{"formula": "In3Ga5Se8", "sg": "P3m1", "case": "neutral Ga vacancy (site 3 of 5), 64-atom cell, from the pure elements", "xc": "LDA", "remark": "doubtful: it includes the strain energy of another functional's geometry", "E_f [eV]": 2.24}
{"formula": "Zn3CdS2Te2", "sg": "Pm", "case": "neutral interstitial Cd, 32-atom cell, from the pure elements", "xc": "GAM", "remark": "doubtful: it includes the strain energy of another functional's geometry", "E_f [eV]": 3.29}
{"formula": "Sn3Ti5O", "sg": "P63/mcm", "case": "neutral antisite Sn on the Ti sublattice (8-fold site), 36-atom cell, from the pure elements", "xc": "SevenNet-0 (machine-learned potential)", "E_f [eV]": 2.31}
{"formula": "NbTiC", "sg": "R3m", "case": "neutral Ti monovacancy (site 1 of 2), 24-atom cell, from the pure elements", "xc": "HSE06", "remark": "doubtful: it includes the strain energy of another functional's geometry", "E_f [eV]": 4.35}
{"formula": "Y6GeP2Se3", "sg": "P-1", "case": "neutral interstitial Se, 36-atom cell, from the pure elements", "xc": "r2SCAN", "E_f [eV]": 2.43}
{"formula": "InSb3SeTe5", "sg": "R3m", "case": "neutral Se-on-Te antisite (site 4 of 5), 40-atom cell, from the pure elements", "xc": "PET-OMAD-S (machine-learned potential)", "remark": "doubtful: it includes the strain energy of another functional's geometry", "E_f [eV]": -0.11}
{"formula": "Al8P6AsSb", "sg": "Amm2", "case": "neutral H interstitial, 32-atom cell, from the pure elements", "xc": "HSE06", "remark": "doubtful: it includes the strain energy of another functional's geometry", "E_f [eV]": 2.18}
{"formula": "Al3Ga5P2As6", "sg": "Pm", "case": "neutral antisite P on the Al sublattice (site 3 of 3), 32-atom cell, from the pure elements", "xc": "HSE06", "remark": "doubtful: it includes the strain energy of another functional's geometry", "E_f [eV]": 3.40}
{"formula": "HgCd2Mg2Te5", "sg": "C2", "case": "neutral Te monovacancy (next to 1 Cd, 1 Hg and 2 Mg), 30-atom cell, from the pure elements", "xc": "HSE06", "E_f [eV]": 2.42}
{"formula": "TiTaCu", "sg": "P4/nmm", "case": "neutral C interstitial, 24-atom cell, from the pure elements", "xc": "r2SCAN+SOC", "remark": "doubtful: it includes the strain energy of another functional's geometry", "E_f [eV]": -1.19}
{"formula": "PdBi2", "sg": "Fm-3m", "case": "neutral antisite Pd on the Bi sublattice, 24-atom cell, Pd-rich", "xc": "PBEsol", "E_f [eV]": 0.69}
{"formula": "VTi2Ge6", "sg": "C222", "case": "neutral Ti monovacancy, 36-atom cell, from the pure elements", "xc": "HSE06", "remark": "doubtful: it includes the strain energy of another functional's geometry", "E_f [eV]": 3.38}
{"formula": "rhombohedral CoLaO3", "case": "neutral O monovacancy, 40-atom cell, from the pure elements", "xc": "r2SCAN+rVV10", "remark": "doubtful: it includes the strain energy of another functional's geometry", "E_f [eV]": 3.97}
{"formula": "Ga2Zn3Sr", "sg": "P6/mmm", "case": "neutral O in an interstitial position, 36-atom cell, from the pure elements", "xc": "r2SCAN", "E_f [eV]": -2.95}
{"formula": "ZnCdS2", "sg": "Pmm2", "case": "neutral Cd monovacancy (site 2 of 2), 24-atom cell, from the pure elements", "xc": "PBEsol", "remark": "doubtful", "E_f [eV]": 3.81}
{"formula": "Pd4La3", "sg": "R-3", "case": "neutral O in an interstitial position, 28-atom cell, Pd-rich", "xc": "HSE06", "remark": "doubtful: it includes the strain energy of another functional's geometry", "E_f [eV]": -3.56}
{"formula": "SnInNi2", "sg": "Pmm2", "case": "neutral Sn monovacancy (site 3 of 3), 24-atom cell, from the pure elements", "xc": "BEEF-vdW", "remark": "doubtful: it includes the strain energy of another functional's geometry", "E_f [eV]": 1.16}
{"formula": "Ni3Pt2Co3", "sg": "P-4m2", "case": "neutral antisite Pt on the Ni sublattice (next to 4 Co, 4 Ni and 4 Pt), 32-atom cell, from the pure elements", "xc": "MACE-MPA-0 (machine-learned potential)", "E_f [eV]": 0.02}
{"formula": "Al2Ga2ZnMgO8", "sg": "Imm2", "case": "neutral antisite Mg on the Ga sublattice, 28-atom cell, from the pure elements", "xc": "WC", "remark": "doubtful: it includes the strain energy of another functional's geometry", "E_f [eV]": 0.53}
{"formula": "CdO", "sg": "Pmmn", "case": "neutral Cd monovacancy (site 1 of 2), 24-atom cell, Cd-rich", "xc": "AM05", "remark": "doubtful: it includes the strain energy of another functional's geometry", "E_f [eV]": 4.96}
{"formula": "SnMnY2O6", "sg": "R3", "case": "neutral H in an interstitial position, 40-atom cell, from the pure elements", "xc": "r2SCAN", "E_f [eV]": 1.87}
{"formula": "AlRu4Ti3", "sg": "Pmmm", "case": "neutral Ti monovacancy (14-fold site), 32-atom cell, from the pure elements", "xc": "HSE06", "remark": "doubtful: it includes the strain energy of another functional's geometry", "E_f [eV]": 6.02}
{"formula": "ReVMo2Te8", "sg": "Imm2", "case": "neutral Te monovacancy (site 4 of 4), 24-atom cell, from the pure elements", "xc": "r2SCAN+rVV10", "remark": "doubtful: the cell, or its vacuum, may be too small for this result", "E_f [eV]": 1.82}
{"formula": "Cd3SSe2", "sg": "P63mc", "case": "neutral Cd vacancy (next to 3 S and 1 Se), 48-atom cell, from the pure elements", "xc": "r2SCAN", "E_f [eV]": 4.25}
{"formula": "Cd2HgZnS4", "sg": "I-4", "case": "neutral Hg vacancy, 32-atom cell, from the pure elements", "xc": "r2SCAN+D4", "E_f [eV]": 3.28}
{"formula": "V16SiC4", "sg": "C2/m", "case": "neutral vanadium monovacancy (site 2 of 6), 42-atom cell, from the pure elements", "xc": "HSE06", "remark": "doubtful: it includes the strain energy of another functional's geometry", "E_f [eV]": 4.92}
{"formula": "GaBAsSb", "sg": "Pmm2", "case": "neutral antisite Ga on the Sb sublattice, 32-atom cell, from the pure elements", "xc": "r2SCAN", "E_f [eV]": -0.16}
{"formula": "Pt2TaS3Se3", "sg": "P3m1", "case": "neutral Pt monovacancy (site 2 of 2), 36-atom cell, from the pure elements", "xc": "r2SCAN+D3(BJ)", "E_f [eV]": 3.68}
{"formula": "Sc4C2F", "sg": "R-3m", "case": "neutral C vacancy, 28-atom cell, from the pure elements", "xc": "HSE06", "remark": "doubtful: it includes the strain energy of another functional's geometry", "E_f [eV]": 2.56}
{"formula": "Mg3ZrPt2", "sg": "Pmc21", "case": "neutral Mg-on-Pt antisite (next to 5 Mg and 4 Zr), 24-atom cell, from the pure elements", "xc": "r2SCAN", "E_f [eV]": 3.28}
{"formula": "Bi3Mg4Rb", "sg": "P4/mmm", "case": "neutral Mg monovacancy, 32-atom cell, from the pure elements", "xc": "HSE06", "remark": "doubtful: it includes the strain energy of another functional's geometry", "E_f [eV]": 2.20}
{"formula": "Sc3HfAl8", "sg": "Cm", "case": "neutral Al vacancy (site 2 of 4), 36-atom cell, from the pure elements", "xc": "r2SCAN", "E_f [eV]": 2.27}